m-LaNbO4, substitutional vanadium on the La site, 1/4 substitution by GGA-PBEsol → total spin magnetic moment of the cell 2 Bohr magnetons
Ti4MnSe8 (R-3m), Pb substituting for Ti (site 2 of 2), 1 in 16 by HISS (remark: doubtful) → total spin magnetic moment of the cell 26.2 Bohr magnetons
chalcopyrite AgInS2 (I-42d), Ir substituting for In, 1 in 8 by r²SCAN (remark: doubtful: the moment doesn't fit the electron count, so bands are partly filled on this k-mesh) → total spin magnetic moment of the cell 0.820 Bohr magnetons, largest single-site spin moment (m_max) 0.375 Bohr magnetons
cubic double perovskite Sr2GaTaO6, substitutional P on the O site (P_{O}), 1/18 substitution by GGA-PBEsol (remark: doubtful: the cell isn't fully relaxed) → total spin magnetic moment of the cell 0.125 Bohr magnetons, largest single-site spin moment (m_max) 0.050 Bohr magnetons
Li9NS3 (No. 221), substitutional Co on the Li site (Co_{Li}) (8-fold site), 1/36 substitution by r²SCAN+rVV10 → total spin magnetic moment of the cell 2 Bohr magnetons, largest single-site spin moment (m_max) 1.748 Bohr magnetons
CdGa2SnO6 (C2/c), Bi substituting for Sn, 1 in 4 by r²SCAN → total spin magnetic moment of the cell 1 Bohr magnetons, largest single-site spin moment (m_max) 0.211 Bohr magnetons
TiSi3O8 (P3), B substituting for Si (site 2 of 3), 1 in 9 by GGA-PBEsol → total spin magnetic moment of the cell 1 Bohr magnetons, largest single-site spin moment (m_max) 0.175 Bohr magnetons
CsCl-type CoGa, substitutional Ir on the Co site (Ir_{Co}), 1/16 substitution by GGA-PBEsol (remark: doubtful) → total spin magnetic moment of the cell 0.996 Bohr magnetons
Rb2MgMnF6 (P4/mmm), neutral Mn interstitial, 30-atom cell by r²SCAN+rVV10 (remark: not the ground state) → total spin magnetic moment of the cell 18 Bohr magnetons, largest single-site spin moment (m_max) 4.402 Bohr magnetons
NaBH3 (P-1), neutral B interstitial, 60-atom cell by GGA-PBEsol → total spin magnetic moment of the cell 1 Bohr magnetons, largest single-site spin moment (m_max) 0.070 Bohr magnetons
Ga2AlAsSb2 (No. 3), substitutional Sn on the Sb site (Sn_{Sb}) (site 3 of 3), 1/8 substitution by mBEEF (remark: doubtful) → total spin magnetic moment of the cell 0.290 Bohr magnetons, largest single-site spin moment (m_max) 0.067 Bohr magnetons
ZrI3 (No. 162), neutral N in an interstitial position (N_{i}), periodic cell with 24 atoms by rVV10 → total spin magnetic moment of the cell 1 Bohr magnetons, largest single-site spin moment (m_max) 0.252 Bohr magnetons
BC8 Si, Ga on a lattice site (Ga_{Si}), 1/64 substitution by WC (remark: doubtful) → total spin magnetic moment of the cell 0.006 Bohr magnetons, largest single-site spin moment (m_max) 0.001 Bohr magnetons
AcOH (No. 166), substitutional P on the O site (P_{O}), 1/8 substitution by TM → total spin magnetic moment of the cell 1 Bohr magnetons
Hf3CrAl2C2 (No. 156), neutral O in an interstitial position (O_{i}), periodic cell with 32 atoms by HSE → total spin magnetic moment of the cell 9.075 Bohr magnetons, largest single-site spin moment (m_max) 2.520 Bohr magnetons
In4Al3As4Sb3 (Cm), neutral In vacancy (next to 3 As and 1 Sb), 42-atom cell by rMS-RPBEl (remark: doubtful) → total spin magnetic moment of the cell 0.102 Bohr magnetons, largest single-site spin moment (m_max) 0.015 Bohr magnetons